According to r2SCAN on r2SCAN+rVV10 geometries, the reaction Si-H + H2 → Si-H + H2 of one molecule with one Si-H bond in hydrogenated amorphous silicon, with 10% H (modelled as H12Si108) (at one 1.5 Å bond picked as typical, with the attacked Si bonded to H at 1.50, Si at 2.33, Si at 2.35 and Si at 2.48 Å, and the leaving H to 1 Si) (remark: barely checked against measurements; a learned potential made the glass; other bonds change too; some cells of the glass have a lower form; probably about 0.2 eV too low, to judge by coupled cluster on molecules) has a transition-state energy relative to the gas-phase molecule and pristine glass of 2.49 eV. At the r2SCAN+rVV10 level, the reaction Si-O + H2O → Si-OH + H-O of one molecule with one Si-O bond in densified glassy SiO2 (at one 1.62 Å bond picked as typical, with the attacked Si bonded to 4 O, and the leaving O to 2 Si at an angle of 137° to the bond) (remark: barely checked against measurements; the glass is a bond-switching model; probably about 0.2 eV too low, to judge by coupled cluster on molecules; the attacked bond doesn't fully break) shows a transition-state energy relative to the gas-phase molecule and pristine glass of 1.54 eV. According to r2SCAN+rVV10, the reaction MoCl5 → MoCl4* + Cl* at a full inhibitor layer of butanal (bound by butanal → C4H7O* + ½ H2; 5.6 per nm²) on bare (100) face of TiN (1.78 nm² cell) (remark: not checked against measurements; from a constrained structure, not a true saddle; the inhibitors move aside, over an unknown barrier; the top may be a constrained point on the way into the layer) has an ETS relative to the separated reactants of -1.06 eV and a TS energy on the inhibited surface relative to that on the uninhibited surface, each at its best site of 4.57 eV. According to r2SCAN+rVV10, the reaction Mo(CO)6 → Mo(CO)5* + CO* at a full inhibitor layer of butyl(dimethylamino)dimethylsilane (bound by SiMe2(nBu)(NMe2) → SiC8H20N* + ½ H2; 2.0 per nm²), less one molecule per cell, on bare W(110) (1.48 nm² cell) (remark: not checked against measurements; from a constrained structure, not a true saddle) has an ETS relative to the separated reactants of -5.67 eV and a TS energy on the inhibited surface relative to that on the uninhibited surface, each at its best site of -0.07 eV. At the r2SCAN+rVV10 level, the reaction Ru(EtCp)2 → C14H17Ru* + H* (by C-H scission; Ru(EtCp)2 = bis(ethylcyclopentadienyl)ruthenium) at a full inhibitor layer of diethyl sulfide (bound by Et2S → C2H5S* + C2H5*; 2.5 per nm²), less one molecule per cell, on pristine Ru(0001) (1.57 nm² cell) (remark: not checked against measurements; an unconfirmed saddle; the inhibitors move aside, over an unknown barrier) shows an ETS relative to the separated reactants of -0.37 eV, a reaction barrier from the adsorbed state of 0.65 eV and a TS energy on the inhibited surface relative to that on the uninhibited surface, each at its best site of 1.93 eV. At the rev-vdW-DF2//r2SCAN+rVV10 level, the reaction O-H* + acetone → O-(acetone·H)* on amorphous Al2O3 surface with an OH density of 7.2 nm⁻² (1.11 nm² cell) (remark: r2SCAN+rVV10 missed its lab check on barriers; one patch of a glass that a learned potential made; the slab has a lower form) shows an ETS relative to the separated reactants of 0.07 eV. According to ωB97M-V//r2SCAN+rVV10, the reaction N-H* + HfCp2Me2 → N-Hf(C5H5)2Me* + CH4 (HfCp2Me2 = bis(cyclopentadienyl)dimethylhafnium) at a full inhibitor layer of acetic acid (bound by AcOH + NH2* → C2H3O2* + NH3; 4.3 per nm²) on amorphous Si3N4 film surface with NH2 and NH site densities of 4.3 and 4.3 nm⁻², respectively (1.16 nm² cell) (remark: not checked against measurements; from a constrained structure, not a true saddle; its edge-sharing tetrahedra may be unusually reactive; one patch of a glass that a learned potential made; the slab has a lower form) has an ETS relative to the separated reactants of 0.84 eV, a reaction barrier from the adsorbed state of 1.84 eV and a TS energy on the inhibited surface relative to that on the uninhibited surface, each at its best site of 0.70 eV.